{"formula": "Co2InAg3Cu4", "sg": "Amm2", "xc": "HSE", "remark": "doubtful: it includes the strain energy of another functional's geometry", "energy of mixing from CoAg2Cu2 and CoIn2Cu2 in the I4/mmm structure [meV/atom]": -43.79}
{"formula": "ordered GaTe0.5S0.5", "sg": "P-3m1", "xc": "HSE06+D3", "lattice constant a [Å]": 3.837, "lattice constant c [Å]": 16.34, "density [g/cm³]": 4.768, "mean distance to the nearest neighbour [Å]": 2.465, "mean spacing of the layers [Å]": 8.169}
{"formula": "ZrNbGe2Sb2", "sg": "P4mm", "case": "neutral zirconium-site vacancy (V_Zr), 24-atom cell", "xc": "OFR2", "density of states within about 0.4 eV of the Fermi level [states/eV per atom]": 0.373}
{"formula": "Hf2N2Se", "sg": "Immm", "xc": "MS2", "hole mass (harmonic mean over directions) [m_e]": 0.380}
{"formula": "UPt2Sn", "sg": "P63/mmc", "case": "(11-20) surface, 10.3 Å film", "xc": "DFT-LDA", "work function [eV]": 4.1}
{"formula": "Zn3Sn2O7", "sg": "Cmc21", "case": "neutral H interstitial, 48-atom cell, from the pure elements", "xc": "DFT-LDA", "remark": "doubtful: it includes the strain energy of another functional's geometry", "formation energy [eV]": -0.2}
{"formula": "CoCr2Te4", "sg": "C2/m", "xc": "r²SCAN", "computed band gap [eV]": 0.0}
{"formula": "ordered Au2Zn0.5Cd0.5SiSe4", "sg": "Pm", "xc": "PET-OMat-S+D3(BJ) (machine-learned potential)", "shear modulus (Hill average) [GPa]": 8.51, "Young's modulus (Hill average) [GPa]": 23.73, "highest zone-centre vibration of the computed cell [cm⁻¹]": 416.1, "energy of mixing from Au2CdSiSe4 and Au2ZnSiSe4 in the Pmn21 structure [meV/atom]": 1.688, "Poisson's ratio (Hill average)": 0.395, "longitudinal speed of sound in a polycrystal [km/s]": 2.617}
{"formula": "Al2Ge2O7", "sg": "C2/c", "case": "(0 0 1)-oriented surface, 4.6 Å film", "xc": "r²SCAN", "surface energy [J/m²]": 1.6}
{"formula": "Rh2Pt7", "sg": "P-31m", "xc": "optB88-vdW", "density of states within about 0.2 eV of the Fermi level [states/eV per atom]": 1.891}
{"formula": "Pd8AgZn2", "sg": "Immm", "xc": "DFT-LDA", "density of states within about 0.4 eV of the Fermi level [states/eV per atom]": 0.943}
{"formula": "ordered Sn0.75Ge0.25S0.25Se1.75", "sg": "Cm", "case": "two-dimensional (2D) nanosheet, 2 layers", "xc": "HISS", "computed smallest direct gap [eV]": 1.425, "hole mass (harmonic mean over directions) [m_e]": 0.305}
{"formula": "gallium mononitride", "sg": "P42/mnm", "case": "gallium-site indium (In_Ga), 1 in 16", "xc": "r²SCAN", "computed widest gap near the Fermi level [eV]": 2.106, "computed gap between filled and empty levels [eV]": 2.106, "experimental value": "undoped GaN (adamantine): band gap = 3.4 eV (300 K)"}
{"formula": "Mg3Pt12Bi", "sg": "P4/mmm", "case": "neutral magnesium-site vacancy (V_Mg) (site 2 of 2), 32-atom cell, from the pure elements", "xc": "r²SCAN", "formation energy [eV]": 3.3}
{"formula": "Ag2CoAlF7", "sg": "Imma", "case": "neutral silver-site vacancy (V_Ag) (4-fold site), 44-atom cell", "xc": "GGA-PBEsol", "net spin moment of the cell [μB]": 13, "largest spin moment on one atom [μB]": 2.773}
{"formula": "SrV3O7", "sg": "Pmmn", "case": "oxygen-site chlorine (Cl_O) (2-fold site), 1 in 28", "xc": "GGA-PBEsol", "net spin moment of the cell [μB]": 13, "largest spin moment on one atom [μB]": 1.593}
{"formula": "Li2MnZrSe4", "sg": "P2/m", "case": "neutral manganese-site vacancy (V_Mn), 32-atom cell", "xc": "PBEsol+DMFT", "remark": "not the ground state", "largest lasting moment of a d shell in the paramagnet [μB]": 4.242, "largest instantaneous moment of a d shell [μB]": 4.318}
{"formula": "Pt2PdIn4", "case": "(10-11)-cut slab, about 7 Å thick (on the ordered crystal's own axes), with Al for the outermost In", "xc": "HSE", "remark": "doubtful", "density of states within about 0.2 eV of the Fermi level [states/eV per atom]": 0.297}
{"formula": "ZrAuGe2", "sg": "C2/m", "case": "neutral antisite gold on the germanium sublattice (Au_Ge) (next to 4 Au and 4 Zr), 32-atom cell, from the pure elements", "xc": "PET-OMat-S (machine-learned potential)", "formation energy [eV]": 0.5}
{"formula": "U3Fe2NiAl3", "sg": "P-62m", "xc": "GGA-PBEsol", "remark": "doubtful", "density of states within about 0.4 eV of the Fermi level [states/eV per atom]": 1.633, "spin polarisation near the Fermi level [%]": 42.27, "largest spin moment on one atom [μB]": 1.143}
{"formula": "BaFeP", "sg": "P4/nmm", "case": "(1 0 0)-oriented surface, 9.5 Å film", "xc": "r²SCAN", "density of states within about 0.2 eV of the Fermi level [states/eV per atom]": 0.934}
{"formula": "GaSiO3", "sg": "P-31m", "xc": "r²SCAN", "volume [Å³ per atom]": 12}
{"formula": "Zn4P6N12O", "sg": "I-43m", "case": "In substituting for Zn, 1 in 8", "xc": "GAM", "net spin moment of the cell [μB]": 0.998, "largest spin moment on one atom [μB]": 0.313}
{"formula": "β-cristobalite silicon(IV) oxide", "sg": "I-42d", "xc": "RPA@r2SCAN", "formation energy [eV per atom]": -3.0, "experimental value": "SiO2 (alpha quartz, P3121): formation enthalpy = -910.94 kJ/mol"}
{"formula": "gamma-TiAl", "sg": "P4/mmm", "case": "Ru substituting for Ti, 1 in 16", "xc": "HSE", "substitution energy [eV]": -0.1}
{"formula": "Sc8P3Te3S", "sg": "R-3m", "case": "neutral native sulfur interstitial (S_i), 30-atom cell, from the pure elements", "xc": "r²SCAN", "formation energy [eV]": -4.7}
{"formula": "Hf2ZrN2O3", "sg": "Amm2", "xc": "GGA-PBEsol", "formation energy [eV per atom]": -2.8}
{"formula": "Cd2ZnSeTe2", "sg": "Cm", "case": "selenium-site bromine (Br_Se), 1 in 6", "xc": "r²SCAN", "remark": "doubtful", "substitution energy [eV]": 1.1}
{"formula": "MnCoGe", "sg": "Pnma", "case": "(010) surface, 7.4 Å film", "xc": "r²SCAN", "surface energy [J/m²]": 1.8}
{"formula": "LuCuO2", "sg": "R-3m", "xc": "GGA-PBEsol", "volume [Å³ per atom]": 14}
{"formula": "cobaltic chloride", "case": "two-dimensional (2D) nanosheet", "xc": "DFT-LDA", "electron affinity [eV]": 5.7}
{"formula": "SrAg2Zn", "sg": "R3m", "xc": "SevenNet-l3i5 (machine-learned potential)", "volume [Å³ per atom]": 25}